Computed values

HISS gives N replacing O near the interface of an amorphous SiO₂ layer on amorphous InGaZnO₄ (depth in a-InGaZnO₄ = 1.3 Å, relative to interface 1) (remark: one site in one model; a metastable level in HSE06; includes a wider rearrangement of the stack; a lower state of another sort isn't counted; an unsure charge correction; the same calculation in HSE06 missed its lab check) a (+5/+4) charge transition level above the VBM of amorphous InGaZnO₄ of 2.42 eV.

TASK gives V_O plus 2 N replacing 2 neighboring O, near the a-Al₂O₃/a-InGaZnO₄ heterointerface (depth in a-InGaZnO₄ = 0.2 Å, relative to interface 1) (remark: one site in one model; involves a charge at which two N have bonded as N2 or its anion; the defect moves or rebonds away from this site; includes a wider rearrangement of the stack; an unsure charge correction; its depth differs with its charge; the same calculation in HSE06 missed its lab check) a (+6/+5) charge transition level above the VBM of amorphous InGaZnO₄ of 0.98 eV, a (+5/+4) charge transition level above the VBM of amorphous InGaZnO₄ of 1.17 eV and a (+4/+3) charge transition level above the VBM of amorphous InGaZnO₄ of 1.57 eV.